{"formula": "1T-tantalum disulfide", "case": "substitutional Cr on the Ta site (CrTa), doped with 25% chromium", "xc": "r2SCAN+rVV10", "density of states within about 0.4 eV of the Fermi level [states/eV per atom]": 0.311, "spin polarisation near the Fermi level [%]": -6.03, "net spin moment of the cell [μB]": 2.544, "largest spin moment on one atom [μB]": 2.680}
{"formula": "TaRu₅Al₄", "sg": "P-1", "case": "neutral Ru vacancy defect (VRu) (next to 6 Al, 6 Ru and 2 Ta), 30-atom cell, μ_i = μ_i(pure element)", "xc": "SevenNet-l3i5 (machine-learned potential)", "defect formation energy [eV]": 1.5}
{"formula": "Mg2Zn8Se2Te3S5", "sg": "Pm", "xc": "PBEsol+D3(BJ)", "mean electron mass [m_e]": 0.14}
{"formula": "Fr₅AuBr₄", "sg": "I4/mmm", "xc": "PBEsol", "mean electron mass [m_e]": 0.41}
{"formula": "Ta₂WCo₉", "case": "(0001) slab, thickness ≈ 12 Å, indexed as {111} in the underlying cubic cell", "xc": "OFR2", "work function [eV]": 5.0}
{"formula": "ZrSiO4", "sg": "I41/amd", "case": "Ga substituting for Si, 1 in 6", "xc": "r2SCAN", "net spin moment of the cell [μB]": 0.917, "largest spin moment on one atom [μB]": 0.094}
{"formula": "BaPt₃Ni₂", "sg": "P6/mmm", "case": "neutral Ba vacancy defect (VBa), 36-atom cell, μ_i = μ_i(pure element)", "xc": "PBEsol", "defect formation energy [eV]": 4.7}
{"formula": "Na₂Li₂SrP₂", "sg": "R-3m", "xc": "HSE06", "calculated widest gap near the Fermi level [eV]": 1.779, "calculated gap between filled and empty levels [eV]": 1.779}
{"formula": "BaPbMgN6Ge6O6", "sg": "R3", "xc": "PBEsol", "mean electron mass [m_e]": 1.11}
{"formula": "TiMo₂Si₂C₅", "sg": "R3m", "case": "neutral Ti vacancy defect (VTi), 40 atoms/cell", "xc": "rev-vdW-DF2", "density of states within about 0.4 eV of the Fermi level [states/eV per atom]": 0.367}
{"formula": "BaIr₂In₅", "sg": "Immm", "xc": "PBEsol", "density of states within about 0.2 eV of the Fermi level [states/eV per atom]": 0.498, "shear modulus (Hill average) [GPa]": 28.25, "Young's modulus (Hill average) [GPa]": 74.44, "Poisson's ratio (Hill average)": 0.317, "longitudinal speed of sound in a polycrystal [km/s]": 3.311, "transverse speed of sound in a polycrystal [km/s]": 1.713}
{"formula": "Cu₃SbTe₄", "sg": "Pmn2₁", "case": "substitutional Bi on the Sb site (BiSb), 1 out of 4", "xc": "PBEsol", "density of states within about 0.4 eV of the Fermi level [states/eV per atom]": 0.454}